Computed values

formula	symmetry	system	theory	remark	heat of formation [eV per atom]
NbRb3SeTe3	R3m	-	PET-OMat-S (machine-learned potential)	-	-0.88
CuCa4O5	I4/m	-	r2SCAN	-	-2.66
Hg2PdK2Cl8	C2/m	-	PET-OMat-S (machine-learned potential)	doubtful: it includes the strain energy of another functional's geometry	-1.17
Rh4GaGe3	R3	-	SevenNet-l3i5 (machine-learned potential)	-	-0.57
MgCd3O4	Cmmm	-	MACE-MPA-0 (machine-learned potential)	-	-1.52
Fe2RuB3	R32	-	HSE06	-	0.18
PdSi2	C2/m	-	LDA	doubtful: it includes the strain energy of another functional's geometry	-0.26
C10H8N2O2Te	P-1	-	SevenNet-l3i5+D3(BJ) (machine-learned potential)	doubtful: it relaxed to a cell whose proportions differ from the given one's by over 8%	-0.07
SrCuTeO6	P-31c	-	PBEsol	-	-1.36
Si4CGe3	P3m1	-	LDA	doubtful: it includes the strain energy of another functional's geometry	0.29
C2ZnN2Se2	P2_1/c	-	rVV10	-	0.21
Cr2Zr3C2N3	I4mm	-	LDA	doubtful: it includes the strain energy of another functional's geometry	-1.16
Ga2Sc3N5	C2/m	-	SevenNet-l3i5 (machine-learned potential)	-	-1.17
HgBe2CdSe4	I-42m	-	TPSS	doubtful: it includes the strain energy of another functional's geometry	-0.54
ZrMgK2Se3S	C2/m	ordered C2/m structure with 50% unlike-atom pairs	HSE06	-	-1.50
LuAu4	C2/m	-	PBEsol	-	-0.60
Al2Mn3B2	Cmmm	spin-polarized, FM	RPA@PBEsol	doubtful: it includes the strain energy of another functional's geometry	-0.35
Ti2WS2Te4	P3m1	-	r2SCAN	doubtful: it includes the strain energy of another functional's geometry	-0.59
PbHgCu2S2Se2	Fmm2	-	PBEsol+D3(BJ)	doubtful: it includes the strain energy of another functional's geometry	-0.18
Au5Mn	Cmmm	-	BEEF-vdW	doubtful: it includes the strain energy of another functional's geometry	0.01
MnV2	P-3m1	-	RPA@PBEsol	doubtful: it includes the strain energy of another functional's geometry	-0.21
MoCuSe4	P-1	-	PBEsol	-	-0.22
In5PdY3	P-62m	-	LDA	doubtful: it includes the strain energy of another functional's geometry	-0.71
Cu3Ni12Co	P4/mmm	-	PET-OMat-S (machine-learned potential)	-	0.02